BaMg₁₂ (I4/mmm); r²SCAN; bulk modulus B_0 34 GPa
Mg₂TiIr₅B₂ (P4/mbm); r²SCAN; bulk modulus B_0 238 GPa
Mn₂ZrTaO₈ (Cmmm); r2SCAN+U; bulk modulus B_0 200 GPa
Sr₅Bi₂OS (P4/mmm); r2SCAN+rVV10; bulk modulus B_0 44 GPa
MgP₄ (P2₁/c); r²SCAN; bulk modulus B_0 64 GPa
La₂Ni₂Ga₃Sn (Cmmm); r²SCAN; bulk modulus B_0 89 GPa
CuV₂O₆ (P1̄); r²SCAN; bulk modulus B_0 42 GPa
K₂Mo₃O₁₀ (C2/c); r²SCAN; bulk modulus B_0 25 GPa
C₃₀H₂₂ (P1̄); r2SCAN+rVV10; bulk modulus B_0 11 GPa
cubic ZrW₂O₈ (P2₁3); r²SCAN; bulk modulus B_0 100 GPa [experimental value: bulk modulus = 72.5 GPa (cubic)]
HfPdCuIn (F-43m); r²SCAN; bulk modulus B_0 148 GPa
Ta3Ru2Rh (P4/mmm); r²SCAN; bulk modulus B_0 260 GPa